Calculated properties

We ran HSE06 on the (Y_Zr + F_O) complex in monoclinic ZrO₂ in P2₁/c (charge -1, spin 1/2, on the O site with 3 Zr at a mean 2.09 Å, about C1 symmetry, nucleus: Zr with 7 O at 2.06 to 2.25 Å, 3.4 Å from the atom with the most spin) (remark: hardly checked against measurements for such a metal; much of the isotropic part may be the PAW potential's error; the isotropic part is numerically unsure by about 3 MHz; the orbital term is left out, and may be large; the isotropic part lacks core polarization) and found that its principal ⁹¹Zr hyperfine value (smallest in size) is -3.67 MHz, its principal ⁹¹Zr hyperfine value (middle in size) is -7.04 MHz and its principal ⁹¹Zr hyperfine value (largest in size) is -7.46 MHz.